Calculated properties

At the DFT (PBEsol) level, TbCuAs₂ (space group P4/nmm) (+1.5% biaxial strain in the (001) plane, other dimensions held) shows a net moment of 1.51 μB/atom.
At the rVV10 level, HfZrVSe6 (space group R3) (on the lattice of HfZrVS6) shows a net moment of 0.13 μB/atom.
According to r2SCAN meta-GGA, MnPt₆In (space group P4/mmm) (+3.6% shear strain between [110] and [001]) has a net moment of 0.57 μB/atom.
At the DFT-LDA level, ordered CrTa₀.₅Nb₀.₅C₂ (space group Imma) (Imma order with 62% unlike pairs) (remark: not the ground state) shows a net moment of 0.34 μB/atom.
At the r2SCAN meta-GGA level, Fe₄IrCoSi₂ (space group P4̄m2) shows a net moment of 1.30 μB/atom.
At the r2SCAN meta-GGA level, Fe₆Ga₂N (space group P4/mmm) shows a net moment of 1.65 μB/atom.
At the DFT-LDA level, CoNiInSb (space group Pmma) shows a net moment of 0.06 μB/atom.
At the DFT (PBEsol) level, IrCo4 (space group C2/m) (-2.4% uniaxial strain along [100]) shows a net moment of 1.14 μB/atom.
According to r2SCAN meta-GGA, Fe₇Co₂ (space group P3̄m1) has a net moment of 2.42 μB/atom.
According to WC, Mo₃Co₄Sn₂ (space group P3̄m1) (+2.25% shear strain between [1-100] and [0001]) has a net moment of 0.66 μB/atom.
At the r2SCAN+rVV10 level, InSnCrCl₆ (space group P3) (+1.5% shear strain between [1-100] and [11-20]) shows a net moment of 0.33 μB/atom.
According to rev-vdW-DF2, CrGaSe₃ (space group P2₁/m) (spins ferromagnetic) has a net moment of 0.60 μB/atom.